Simulation summary

Ir4Cd3Si (I4/mmm); HSE06; density of states within about 0.2 eV of the Fermi energy 0.231 states/eV per atom; G_VRH 57.30 GPa; E_VRH 157.0 GPa; C11 318.8 GPa; C12 137.8 GPa; C13 159.3 GPa
NbV₂Si₆ (C222); revTPSS; density of states within about 0.2 eV of the Fermi energy 0.494 states/eV per atom
cubic LaCuO₃, under 16 GPa pressure; HSE06; density of states within about 0.2 eV of the Fermi energy 0.164 states/eV per atom
Hf₂Pt₆B (Fm3̄m), in the Ti₂Pt₆B lattice; TPSS; density of states within about 0.2 eV of the Fermi energy 1.033 states/eV per atom
Mg₆GaAl (P4/mmm); PBEsol; density of states within about 0.2 eV of the Fermi energy 0.394 states/eV per atom
SrNiCuSi (P6₃mc), -0.8% strain applied along the [112̄0] axis; r²SCAN; density of states within about 0.2 eV of the Fermi energy 0.403 states/eV per atom; ΔE vs. the undeformed cell 0.501 meV atom⁻¹; σ (uniaxial, tension positive) -1.180 GPa
Ir₇Hg (Fm3̄m), in the Ir₇In lattice; r2SCAN+rVV10 (remark: doubtful); density of states within about 0.2 eV of the Fermi energy 0.960 states/eV per atom
Co₃Si₂ (R3̄m); PBEsol; density of states within about 0.2 eV of the Fermi energy 0.978 states/eV per atom; spin polarization near the Fermi level -31.67 %; maximum local spin moment 0.223 μB
MoRu₃Ni₂ (Amm2), under uniaxial strain of +2% in the [100] direction, other dimensions fixed; r²SCAN; density of states within about 0.2 eV of the Fermi energy 1.035 states/eV per atom; ΔE vs. the undeformed cell 8.045 meV atom⁻¹; σ (uniaxial, tension positive) 9.695 GPa
Hf3Se2Te4 (P-3m1); HSE06+D3(BJ); density of states within about 0.2 eV of the Fermi energy 0.186 states/eV per atom
NbWMoSe₆ (P3m1); GFN1-xTB (tight binding) (remark: doubtful: it relaxed to a cell whose proportions differ from the given one's by over 8%); density of states within about 0.2 eV of the Fermi energy 0.532 states/eV per atom; G_VRH 28.25 GPa; E_VRH 72.39 GPa; C11 134.7 GPa; C12 31.05 GPa; C13 19.08 GPa
2H-NbS₂ (P6₃/mmc); GFN1-xTB (tight binding) (remark: doubtful: it relaxed to a cell whose proportions differ from the given one's by over 8%); density of states within about 0.2 eV of the Fermi energy 1.395 states/eV per atom
NdPd2Pb2 (I4/mmm); HSE06 (remark: not the ground state; doubtful: the cell isn't fully relaxed); density of states within about 0.2 eV of the Fermi energy 0.967 states/eV per atom; spin polarization near the Fermi level 49.44 %; maximum local spin moment 3.767 μB
ScPd₆Bi (P4/mmm); BEEF-vdW; density of states within about 0.2 eV of the Fermi energy 0.358 states/eV per atom
Co₂IrNi₃Ga₂ (P4̄m2), -0.75% equibiaxial strain in (001); r²SCAN; density of states within about 0.2 eV of the Fermi energy 0.542 states/eV per atom; spin polarization near the Fermi level -43.34 %; maximum local spin moment 1.750 μB; ΔE vs. the undeformed cell 0.669 meV atom⁻¹; mean in-plane stress (negative in compression) -1.429 GPa
TaPCl (Cm), +2% biaxial strain in the (001) plane, other dimensions held; r2SCAN+D3(BJ); density of states within about 0.2 eV of the Fermi energy 0.243 states/eV per atom; ΔE vs. the undeformed cell 8.466 meV atom⁻¹; mean in-plane stress (negative in compression) 3.529 GPa
V₅RuGe₂ (P4̄m2), -1.6% strain applied along the [100] axis; r2SCAN+SOC; density of states within about 0.2 eV of the Fermi energy 0.516 states/eV per atom; ΔE vs. the undeformed cell 3.605 meV atom⁻¹; σ (uniaxial, tension positive) -5.584 GPa
IrNi₅ (P6̄2m), under 8 GPa pressure; HSEsol; density of states within about 0.2 eV of the Fermi energy 0.358 states/eV per atom; spin polarization near the Fermi level -39.11 %; maximum local spin moment 0.904 μB
InFeRh₄Al₂ (P4/mmm); r2SCAN+SOC (remark: not the ground state); density of states within about 0.2 eV of the Fermi energy 0.452 states/eV per atom; maximum local spin moment 3.426 μB; largest orbital moment magnitude on any atom 0.046 μB
Ni2AuAl (F-43m), on the lattice of Ni2AuSn; MS2; density of states within about 0.2 eV of the Fermi energy 0.782 states/eV per atom; average Fermi velocity 4.107 10⁵ m/s; spin polarization near the Fermi level -36.55 %; maximum local spin moment 0.564 μB
TaRhCu2 (Pmmn), on the lattice of TaNiCu2; r²SCAN; density of states within about 0.2 eV of the Fermi energy 0.537 states/eV per atom
TaPt₄Al₅ (P4/mmm); HSE06; density of states within about 0.2 eV of the Fermi energy 0.308 states/eV per atom
anti-ThCr2Si2-type Gd₂BiO₂, +2% equibiaxial strain in (001); rev-vdW-DF2+U; density of states within about 0.2 eV of the Fermi energy 0.134 states/eV per atom; spin polarization near the Fermi level -0.98 %; maximum local spin moment 6.851 μB
hexagonal ZrO, under 20 GPa pressure; HSE12s; density of states within about 0.2 eV of the Fermi energy 0.015 states/eV per atom
PtNi₇ (P6̄m2), -1.2% equibiaxial strain in (0001); r²SCAN; density of states within about 0.2 eV of the Fermi energy 1.369 states/eV per atom; spin polarization near the Fermi level -78.02 %; maximum local spin moment 0.801 μB; ΔE vs. the undeformed cell 3.961 meV atom⁻¹; mean in-plane stress (negative in compression) -5.055 GPa
Ti₅Ru₃ (P4/mmm), +2.4% equibiaxial strain in (100); HSE06; density of states within about 0.2 eV of the Fermi energy 0.534 states/eV per atom
V2CAs2 (R-3m), -1.5% biaxial strain in the (0001) plane; rev-vdW-DF2 (remark: doubtful: the average over energy may be far from the value at the Fermi level itself, and can even change the other way); density of states within about 0.2 eV of the Fermi energy 0.743 states/eV per atom
Ni2AgCu5 (C2/m), +2% uniaxial strain along [001]; HSE06; density of states within about 0.2 eV of the Fermi energy 0.247 states/eV per atom; spin polarization near the Fermi level -13.53 %; maximum local spin moment 0.877 μB
Si4CSn3 (Pmm2), +2% biaxial strain in the (001) plane; TM; density of states within about 0.2 eV of the Fermi energy 0.158 states/eV per atom
Sc3CoAu2 (P4/mmm); LDA; density of states within about 0.2 eV of the Fermi energy 0.825 states/eV per atom; spin polarization near the Fermi level -1.22 %; maximum local spin moment 0.248 μB
purple plague (AuAl2) (Fm-3m), +1% uniaxial strain along [110]; PBEsol; density of states within about 0.2 eV of the Fermi energy 0.304 states/eV per atom; average Fermi velocity 10.85 10⁵ m/s; ΔE vs. the undeformed cell 0.511 meV atom⁻¹; σ (uniaxial, tension positive) 0.956 GPa
MgTiFe₄ (F4̄3m), under uniaxial strain of +1% in the [111] direction, other dimensions fixed; PBEsol (remark: doubtful); density of states within about 0.2 eV of the Fermi energy 0.742 states/eV per atom; spin polarization near the Fermi level 24.70 %; maximum local spin moment 1.575 μB; E_MCA (positive: easy axis, negative: easy plane) -0.001 meV atom⁻¹; magnetocrystalline anisotropy energy density (positive for an easy axis) -0.013 MJ/m³; atomic orbital magnetic moment (most magnetic element) 0.036 μB